RPBE predicts that Pt diffusion along the Σ9 (221)[1-10] symmetric tilt grain boundary in fcc Cu (remark: the same calculation in r2SCAN missed its lab check) has a ΔE_sub of Pt relative to the most stable Pt state there of 0.00 eV, a relative energy of the substitutional Pt–vacancy pair on Cu sites, referenced to the most stable Pt state there of 0.46 eV and an energy difference between the Pt interstitial or interstitialcy and the most stable state of Pt there of 0.84 eV.
r2SCAN+rVV10 predicts that (001)-oriented polar orthorhombic Hf0.5Zr0.5O2 (space group Pca2_1) between short-circuited (110)-oriented tungsten electrodes (8 cation planes thick, ordered alloy, bcc W strained to fit the film, abrupt single-domain model, polarization counted from cubic fluorite, with W in place of all the outermost cations and 1 O added for each outermost cation at its top interface, polarized toward the top interface, planes counted from the interface that the polarization points away from) (remark: not checked against measurements) has an out-of-plane polar offset Δz(cation–anion) at cation plane 2 of 0.27 Å, an out-of-plane polar offset Δz(cation–anion) at cation plane 3 of 0.29 Å, an out-of-plane polar offset Δz(cation–anion) at cation plane 4 of 0.29 Å, an out-of-plane polar offset Δz(cation–anion) at cation plane 5 of 0.29 Å, an out-of-plane polar offset Δz(cation–anion) at cation plane 6 of 0.30 Å and an out-of-plane polar offset Δz(cation–anion) at cation plane 7 of 0.31 Å.
ωB97M-V//r2SCAN+rVV10 gives the reaction O-H* + (O)2GaEt* → (O)3Ga* + C2H6 (later ligand exchange; following O-H* + GaEt3 → O-GaEt2* + C2H6 and then O-H* + O-GaEt2* → (O)2GaEt* + C2H6; the grafted Ga is bonded to two O and two OH of the surface) on hydroxylated beta-Ga2O3 (010) surface with 5.8 terminal and 5.8 bridging OH groups per square nanometre (cell cross-section 1.37 nm² parallel to the surface) (remark: not checked against measurements) a reaction energy ΔEr to the isolated products of 0.66 eV, a reaction energy to the adsorbed products, before desorption of 0.29 eV and an E_des (product) of 0.38 eV.
transition-state theory on r2SCAN+rVV10 predicts that the reaction O-H* + Hf(NMe2)4 → O-Hf(NMe2)3* + HNMe2 (Hf(NMe2)4 = tetrakis(dimethylamido)hafnium) at a full inhibitor layer of benzenethiol (bound by PhSH + OH* → C6H5S* + H2O; 4.2 per nm²), less one molecule per cell, on a-HfO2 with an OH site density of 6.7 sites/nm² (in-plane cell area 1.19 nm², pressure of the gas 10 Pa) (remark: not checked against measurements; a surface atom is drawn up, over an unknown barrier; from a constrained structure, not a true saddle; one patch of a glass that a learned potential made; the separated products may be too high; with estimated vibrations) has a log10 of the net rate per site in s⁻¹ at 150 °C, ignoring competing reactions of -13.8, a log10 of the net rate per site in s⁻¹ at 250 °C, ignoring competing reactions of -12.2 and a log10 of the net rate per site in s⁻¹ at 350 °C, ignoring competing reactions of -11.1.
B2GP-PLYP-D3(BJ)//ωB97X-D3(BJ) predicts that the gas-phase DI channel e⁻ + InCl2(NSi2H6) → 2e⁻ + InCl(NSi2H6)⁺ + Cl (remark: not checked against measurements) has a thermochemical threshold at 0 K of 11.11 eV.
RPBE on r2SCAN+rVV10 geometries predicts that one In atom on free-standing pristine monolayer GaSe (remark: not checked against measurements) has a cross-layer diffusion barrier starting at the landing site of 2.66 eV.
ωB97M-V//ωB97X-D3(BJ) predicts that gaseous BMeI⁻ (anion of: iodo(methyl)boron) has a 2S+1 (ground state) of 1.
r2SCAN+rVV10 gives the reaction O-AlBr2* + H → O-AlBr* + HBr (ligand's removal by a hydrogen atom; following O-H* + AlBr3 → O-AlBr2* + HBr; the grafted Al is bonded to one O and one OH of the surface) on low-cristobalite SiO2(101) carrying 4.9 single (Q³) SiOH groups per 100 Å² (calculated in a cell of 1.63 square nanometers) (remark: not checked against measurements; no other adsorption site was searched) an E_ads before reaction (negative = bound) of -0.10 eV.
ωB97X-D3(BJ) gives gaseous SiF2(NHMe) (name: difluoro(methylamido)silicon) a Si–F distance (center to ligand) of 1.603 Å, a R_Si–N of 1.701 Å, a bond angle ∠(F–Si–F) of 109 deg, a smallest ∠(F–Si–N) of 107 deg and a maximum F–Si–N valence angle of 108 deg.
ωB97X-D3(BJ) gives gaseous YF3 (name: yttrium trifluoride) a harmonic vibrational frequency of mode 1 of 6 (ascending order) of 48 cm^-1, a harmonic vibrational frequency of mode 2 of 6 (ascending order) of 136 cm^-1, a harmonic vibrational frequency of mode 3 of 6 (ascending order) of 138 cm^-1, a harmonic vibrational frequency of mode 4 of 6 (ascending order) of 567 cm^-1, a harmonic vibrational frequency of mode 5 of 6 (ascending order) of 588 cm^-1 and a harmonic vibrational frequency of mode 6 of 6 (ascending order) of 588 cm^-1.
r2SCAN predicts that a defect pair of a H interstitial defect and an O vacancy in ordered Hf0.5Zr0.5O2 (Pc) (polar orthorhombic phase, Hf and Zr in alternate (001) planes, charge -3, on the O site with 2 Zr at 2.04 to 2.16 Å and 1 Hf at 2.13 Å, atom: Zr with 1 H at 2.13 Å and 6 O at 2.14 to 2.85 Å, 2.0 Å from the defect) has a net Bader charge on Zr in the ground state of 1.71 e and a Δq_Bader(Zr) relative to the pristine bulk of -0.96 e.
r2SCAN on r2SCAN+rVV10 geometries predicts that a C atom (bonded to H and 2 C) of intact adsorbed acetylacetone (enol) on a-Al2O3 with F coverage of 7.2 nm⁻² (surface coverage 0.90 nm⁻²) (remark: one small patch, and a learned potential made the glass; the surface is metastable, as it has a lower form) has a C Bader charge (ground state) of 0.14 e, a Bader charge on C in the core-hole state, including the charge of the hole of -1.24 e and a Bader electrons gained by the adsorbate upon core-hole creation (overestimates the charge transfer) of 0.08.
ωB97X-D3(BJ) predicts that the first-order saddle point on the gas-phase protolysis pathway from TiCl4 + HI to TiCl3I + HCl (reaction path with 2S+1 = 1) has a forming H–Cl bond length of 1.58 Å and a Mayer bond order of the forming H-Cl bond of 0.41.
HSE06 predicts that an O vacancy (charge +1; the missing O was bonded to 1 Ga and 3 Zn; nearest metals Zn at 1.8 Å, Zn at 1.8 Å, Zn at 2.1 Å, Ga at 2.7 Å and In at 3.5 Å) in amorphous indium gallium zinc oxide with an atomic ratio of In:Ga:Zn = 1:2:1 (remark: not checked against measurements; a learned potential made the glass; it may ionize in a larger cell) has an energy relative to the average of the two neighboring charge states (positive if this form is never stable) of 0.65 eV.
ωB97M-V/C-PCM//B3LYP-D4 predicts that the aqueous cleavage of the In-O bond of In(OH)2(H2O)-OGa(OH)2(H2O) (a cluster model of an oxide of In, Ga, Zn or Sn, such as IGZO or ITO) by H2O2 (keeping its O-O bond) (explicit solvation by 3 further H2O, 1 mol dm⁻³ etchant, mechanism in which the metal first coordinates the new ligand) (remark: this method missed its lab check; includes the metal's uptake of water; the metal may hold too few waters; forms with a further bridge, which can be much lower, were left out) has a ΔG of the product complex vs. separated reactants (25 °C) of -20.9 kJ mol⁻¹.
HSE06 on r2SCAN geometries predicts that an O atom (neighbours Ga at 1.89 Å (which has 4 O), Ga at 1.90 Å (5 O), In at 2.11 Å (5 O); 2.44 Å from the defect) at interstitial H (charge 0; as H on metal; nearest metals Ga at 2.1 Å, Ga at 2.5 Å, In at 2.5 Å, Ga at 2.6 Å and Ga at 3.1 Å) in amorphous oxide of In and Ga in the atomic ratio 1:2 (remark: a learned potential made the glass; this form is never the stable one in HSE06) has a s-projected atomic spin population (PAW sphere) of 0.003 electrons and a spin-up minus spin-down p occupancy of the atom's PAW sphere of 0.056 electrons.
PBEsol predicts that a single Ru adatom on the adsorbate-free Ti-terminated TiN(111) face (before reaction with the surface) (remark: the same calculation in r2SCAN+rVV10 missed its lab check; includes a change of the slab's own moment; the program warned about an electronic state; the slab's magnetism may be an artefact) has an Eb = E_slab + E_atom − E_slab+atom of 7.38 eV.
ωB97M(2) with measured sublimation enthalpies gives the reaction Ru(dmpd)2(g) + 3 CH3CH2OH(g) → Ru(s) + 3 CH3CHO(g) + 7 C2H4(g) (dmpd: 2,4-dimethylpentadienyl) (remark: the same calculation in ωB97M-V missed its lab check) a ΔH_rxn(298 K) of 5.08 eV.
r2SCAN+rVV10 predicts that the added Ni atom (originally bonded to 4 Cl) carrying 2 hfac (the surface has 2 Cl fewer) on NiCl2(10-14) plus one NiCl2 unit (simulation cell with a 1.44 nm² cross-section parallel to the surface) (remark: crowded by its periodic images) has a QTAIM charge of the Ni atom of 1.31 e, a net Bader charge of all ligands of -1.40 e, an outward atomic displacement of Ni of 0.55 Å, a shortest bond length between the Ni atom and the surface of 2.28 Å and a number of remaining Ni–surface bonds of 1.
ωB97M-V//ωB97X-D3(BJ) gives gaseous InCl3(OH2) (name: aquatrichloroindium) a cation energy change on optimisation from the neutral molecule's geometry of -1.06 eV and an energy change of the anion on relaxation from the neutral geometry (anion consists of weakly bound fragments) of -1.52 eV.
r2SCAN-D4//PBE0-D3(BJ) predicts that the gas-phase reaction TiEt4 + NH3 → TiEt3(NH2) + C2H6 (remark: not checked against measurements) has a reaction enthalpy ΔHr at T = 298 K of -116.3 kJ mol⁻¹.
scalar-relativistic ωB97M-V gives the isolated neutral Cu–Ge diatomic system (lowest-energy state found, with respect to the isolated atoms) (remark: not checked against measurements) a two-body interaction energy at 2 Å separation of -1.607 eV.
r2SCAN + spin-orbit coupling predicts that BaAl2 (Fd-3m) (r2SCAN-relaxed structure) has a Sharvin conductance per unit area through the (001) plane of 0.495 ×10¹⁵ S/m², a Sharvin conductance per unit area through the (110) plane of 0.504 ×10¹⁵ S/m² and a Sharvin conductance per unit area through the (111) plane of 0.505 ×10¹⁵ S/m².
rev-vdW-DF2 predicts that the reaction CH3CH* → CH2CH* + H* on Ir(111) (remark: not checked against measurements) has a reaction energy for separately adsorbed reactants and products of -0.32 eV.
LDA predicts that zinc blende AlN doped with 33.3% Lu on the cation sites (zero stress, one Al32Lu16N48 special quasirandom structure (SQS)) (remark: not checked against measurements) has a ΔE relative to wurtzite of 94.5 meV per formula unit.
r2SCAN+rVV10 with PBEsol's Born charges and ε∞ predicts that perovskite SrTiO3 with 2 Ba for Sr in 8 formula units (one quasi-random cell, stress-free, space group Cm, pseudocubic axes a ≤ b ≤ c, single domain at 0 K and fixed strain) (remark: this method missed its lab check; a very soft mode makes the permittivity uncertain along one axis; the cell is polar, so this may be a frozen ferroelectric's response; omits the quantum motion that keeps real SrTiO3 non-polar) has an orientationally averaged static dielectric constant of 366, a static dielectric constant along a of 790, a static εr along b of 155 and a zero-frequency relative permittivity for E ∥ c of 155.
PBEsol + defect scattering theory gives Cu on the Al site in CuAl (C2/m) (Al 4i site having Cu as its 1NN at 2.50 Å, cell setting with β = 125°) (remark: not checked against measurements) an average residual resistivity per at.% over crystal directions, dilute limit of 2.99 μΩ cm per at.%.
scalar-relativistic r2SCAN gives the isolated neutral Ar–Ta diatomic system (lowest electronic state found, classical scattering, repulsive part of the potential, Ta projectile on a stationary Ar target, lab-frame energy) (remark: not checked against measurements) a nuclear stopping cross section at 553 eV of 705 eV Å², a nuclear stopping cross section at 1659 eV of 1280 eV Å², a nuclear stopping cross section at 5530 eV of 2280 eV Å² and a nuclear stopping cross section at 16589 eV of 3530 eV Å².
r2SCAN predicts that a Zn atom (bonded to 4 O; 3.98 Å from the defect) at an O vacancy holding one H (charge +1; as H on metal; the missing O was bonded to 2 In and 1 Zn; nearest metals In at 2.0 Å, Zn at 2.1 Å, In at 2.2 Å, In at 3.1 Å and Zn at 3.7 Å) in amorphous oxide of In and Zn in the atomic ratio 1:1 (remark: such values missed their lab check; a learned potential made the glass) has a ⁶⁷Zn quadrupole coupling C_Q (eQV_zz/h) of 10.5 MHz and a ηQ of 0.83.
r2SCAN+rVV10 predicts that an unsupported 8-cation-layer (011) slab cleaved from ferroelectric o-ZrO2 (Pca21) (c-axis polarization, 2 H2O added to each side of the slab, in-plane cell area 38 Å²) (remark: not checked against measurements; it may have no barrier to the lower form; only metastable) has a film-center polar displacement along the bulk polar direction divided by the bulk polar displacement of 64 %, a magnitude of the in-plane cation–anion polar displacement at the film center of 0.192 Å and a polar displacement of cations relative to anions at the film center, toward the positive surface of 0.069 Å.
ωB97M-V//ωB97X-D3(BJ) gives the gas-phase dissociation Si(allyl)Me3 → SiMe3 + allyl (remark: not checked against measurements) a BDE(0 K) of 3.34 eV.
r2SCAN+rVV10 predicts that the etch step (*Si)SiF3 → *SiF + SiF2(g) (SiF2 leaving; once the site has reacted with 2 F2) on F-terminated Si(110) (one F per surface Si atom) (computational cell spanning 1.25 nm² in the surface plane) (remark: may include the relief of strain in an etched pit) has a shift in the out-of-plane dipole per cell relative to the pre-step surface (positive toward vacuum, after reaction and loss of any volatile product) of -0.01 e Å.